DFT results

| formula | space group | system | method | remark | result |
|---|---|---|---|---|---|
| KCu₂NbSe₄ | Ama2 | under 4 GPa | HSE | - | theoretical smallest direct gap 2.130 eV |
| Cr₂NCl | P3m1 | - | GGA-PBEsol | doubtful | density 5.205 g/cm³; mean distance to the nearest neighbour 1.952 Å; lattice constant a 3.135 Å; lattice constant c 5.749 Å; mean distance from the Cr site to its first shell of neighbours 1.820 Å |
| Co₂AlPb₂ | P3̄m1 | +1% equibiaxial strain in (0001) | MACE-MPA-0 (machine-learned potential) | doubtful: it relaxed to a cell whose proportions differ from the given one's by over 8% | energy relative to the unstrained cell 1.805 meV/atom; mean in-plane stress, positive in tension 1.380 GPa |
| TlIn₂P₃ | P3m1 | uniaxially strained by +3% along [11̄00] | PBE+D3(BJ) | - | volume 26.8 Å³/atom |
| ordered Hf₀.₂₅Zr₀.₇₅O₂ | P1 | - | GGA-PBEsol | - | mean electron mass 1.39 m_e |
| MnFe₂Ni₉ | P3̄m1 | +4.5% equibiaxial strain in (0001) | GGA-PBE | - | strain normal to the (0001) plane -2.464 % |
| Si₄C₃Ge | Pm | +2% equibiaxial strain in (001) | PET-MAD-S 1.6 (machine-learned potential) | - | volume 12.9 Å³/atom |
| ordered In₀.₇₅Ga₀.₂₅Te₀.₅Se₀.₅ | P3m1 | - | PBE+D3(BJ) | - | elastic constant C44 9.55 GPa |